First-principles data

ωB97X-D3(BJ) run on post-reaction complex for the gas-phase ligand metathesis GaHF2 + BH3 → GaH2F + BH2F, 2S+1 = 1 finished: scissile Ga–F bond distance = 1.97 Å, Mayer bond order of the Ga–F bond broken in the reaction = 0.45, scissile B–H bond distance = 3.51 Å, Mayer bond order of the B–H bond broken in the reaction = 0.00, gallium–hydrogen distance for the bond that the reaction forms = 1.55 Å, Mayer bond order for the gallium–hydrogen bond established in the course of the reaction = 0.97